Calculated properties

## ZnSb$_2$O$_6$ (zinc antimonate) (C2), keeping the ZnV$_2$O$_6$ lattice
r2SCAN results
remark: doubtful: the cells may differ in a second way, such as a distortion that only some of them made, so their differences needn't come from the stated change
strong-absorption onset (α = 10 μm⁻¹): 2.473 eV
spectral reflectance at 589 nm: 17.53 %
n at 589 nm: 2.404
optical constant k at λ = 589 nm: 0.272
n at 193 nm: 1.963
optical constant k at λ = 193 nm: 0.602

## chalcopyrite magnesium silicon diphosphide, ε_[100] = +1%, uniaxial
MVS results
strong-absorption onset (α = 10 μm⁻¹): 3.339 eV
spectral reflectance at 589 nm: 24.84 %
n at 589 nm: 2.988
optical constant k at λ = 589 nm: 0.001
n at 193 nm: 1.947
optical constant k at λ = 193 nm: 2.578